Simulation summary

| compound | space group | case | method | result |
|---|---|---|---|---|
| CaHf2O6Zn | P4/mmm, no. 123 | - | DFT (PBE) | calculated smallest valence-to-conduction band gap at the same k-point 0.383 eV |
| GeSc2Te4 | I-4m2 | - | DFT-LDA | lowest optical-branch frequency at the BZ center (negative for an imaginary mode) -29.07 cm^-1 |
| HfTlAlP2 | P-4m2 | - | DFT (PBEsol) | lowest optical-branch frequency at the BZ center (negative for an imaginary mode) 43.18 cm^-1 |
| In2AlP3 | P3m1 | on the lattice of In2AlAs3 | DFT (r2SCAN) | mean NN distance 2.537 Å; average distance from the P site to its 4 nearest neighbors 2.584 Å |
| SnGe | P63mc | - | GFN1-xTB (tight binding) | lowest optical-branch frequency at the BZ center (negative for an imaginary mode) 27.42 cm^-1 |
| AlPt | R-3m, no. 166 | - | MEAM (force field) | bulk modulus 213 GPa |
| Au2Ag3Cu3 | P4mm | - | PET-MAD-S 1.6 (machine-learned potential) | C44 49.66 GPa |
| ordered Sc0.5In0.5N | P3m1, no. 156 | - | DFT (PBE) | V/N 15 Å^3/atom |